First-principles data

| crystal | symmetry | functional | V/N [Å³/atom] |
|---|---|---|---|
| hexagonal Pt6MoTa | P-6m2 | DFT-r2SCAN | 15.4 |